* GeSi5 in No. 119, temperature: 300: r²SCAN+rVV10 lattice thermal conductivity along the c axis at 300 K (BTE, r2SCAN) 50.58 W/(m·K)
* HfTi2Nb4Mo in No. 160, (01-18) slab: r²SCAN surface formation energy 2.15 J m-2